ZrTi2O6 (zirconium titanium oxide) (space group I-42d, No. 122); r2SCAN, of the electrons alone, at long wavelengths; refractive index 2.423; Δn 0.184
BaGeTeO6 (space group P312); r2SCAN, of the electrons alone, at long wavelengths; refractive index 1.801; Δn 0.113
Sr4Al6WO16 (strontium aluminum tungsten oxide) (space group I-4, No. 82); r2SCAN, of the electrons alone, at long wavelengths; refractive index 1.619; Δn 0.005
CsScO2 (cesium scandium oxide) (space group I-42d, No. 122); PBEsol, of the electrons alone, at long wavelengths; refractive index 1.889; Δn 0.032
Rb3Lu2(AsO4)3 (space group C2, No. 5); r2SCAN, of the electrons alone, at long wavelengths; refractive index 1.738; Δn 0.016
CaRe2O8 (calcium perrhenate) (space group I-4, No. 82); r2SCAN, of the electrons alone, at long wavelengths; refractive index 1.763; Δn 0.062
Rb2BaSnF6 (rubidium barium tin fluoride) (space group R3, No. 146); r2SCAN, of the electrons alone, at long wavelengths; refractive index 1.555; Δn 0.003
half-Heusler HfPtSn; r2SCAN, of the electrons alone; refractive index 3.840; Δn 0.000
LiIn2AlF6 (space group Fm-3m); r2SCAN, of the electrons alone, at long wavelengths; refractive index 1.850; Δn 0.000
CaBe2P2 (calcium beryllium phosphide) (space group P-3m1, No. 164); r2SCAN, of the electrons alone; refractive index 2.933; Δn 0.090
sulvanite-type copper vanadium telluride; r2SCAN, of the electrons alone; refractive index 3.180; Δn 0.000
SrCuScS3 (strontium copper scandium sulfide) (space group Cmcm, No. 63); r2SCAN, of the electrons alone; refractive index 2.614